compound  case  functional  Si-Si distance at the transition state (a bond that the reaction forms) [Å]  H-Si distance at the transition state (a bond that the reaction forms) [Å]  Si-H distance at the transition state (a bond that the reaction breaks) [Å]  lower bound on the transition state's imaginary frequency [cm-1]
otherwise H-passivated Si(110) surface  reaction Si2H6(g) → Si2H5* + H* (dissociative adsorption) at two top atoms that face each other across a trough (bare Si and bare Si), 1.25 nm² surface cell  r²SCAN+rVV10  3.11  2.13  1.58  426